Q: What does vdW-DF-cx give for N₅Pb₂W₂ (space group C2/m) (remark: doubtful: it includes the strain energy of another functional's geometry)?
A: The formation energy per atom is -0.26 eV atom⁻¹.

Q: What does DFT-r2SCAN give for La4Tl3 (space group R-3)?
A: The formation energy per atom is -0.47 eV atom⁻¹.

Task: estimate the DFT-PBEsol result for SrPd2B2 (space group Fddd).
Answer: formation energy per atom -0.25 eV atom⁻¹

Task: estimate the PET-MAD-S 1.6 (machine-learned potential) result for AgAuTa₆ (space group Pm3̄).
Answer: formation energy per atom 0.10 eV atom⁻¹

Task: estimate the revTPSS result for Sr6TaO8 (space group Fm-3m) (remark: doubtful: it includes the strain energy of another functional's geometry).
Answer: formation energy per atom -2.77 eV atom⁻¹

Q: What does RPA@r2SCAN give for RuVMo2N2 (space group Amm2)?
A: The formation energy per atom is -0.18 eV atom⁻¹.

Task: estimate the DFT (LDA) result for ScAsSb (space group P4/nmm) (remark: doubtful: it includes the strain energy of another functional's geometry).
Answer: formation energy per atom -0.62 eV atom⁻¹

Task: estimate the DFT-HSE06 result for CdCl₂Mg (space group P6₃/mmc) (remark: doubtful: it includes the strain energy of another functional's geometry).
Answer: formation energy per atom -1.35 eV atom⁻¹

Q: What does PET-OMat-S (machine-learned potential) give for Zr4Pt7Ge6 (space group Im-3m)?
A: The formation energy per atom is -0.72 eV atom⁻¹.

Q: What does rev-vdW-DF2 give for HfSSe₅Ti₂ (space group P3m1)?
A: The formation energy per atom is -1.25 eV atom⁻¹.

Q: What does TM give for VMn2Sn (space group P4/mmm) (remark: doubtful)?
A: The formation energy per atom is -0.11 eV atom⁻¹.

Q: What does DFT-PBEsol give for BaZnBiH (space group P3m1)?
A: The formation energy per atom is -0.61 eV atom⁻¹.